Q: What does r²SCAN give for Ag1 Eu1 F4 (I41/amd, no. 141)?
A: The F2 release energy is 4.23 eV per molecule and the first-step weight loss due to F2 release is 1.7 %.

Task: estimate the r²SCAN result for Ag2F5 (P-1).
Answer: F2 release energy 1.60 eV per molecule and first-step weight loss due to F2 release 6.1 %